{"compound": "rhombohedral K5Cl4I", "space_group": "No. 166", "system": "at 4 GPa", "method": "hybrid DFT (HSE06)", "computed smallest direct gap [eV]": 5.123}
{"compound": "forsterite (Mg2SiO4)", "space_group": "Pnma", "method": "DFT (PBEsol)", "computed smallest direct gap [eV]": 4.706, "experimental value": "band gap = 8.4 eV (forsterite, single crystal)"}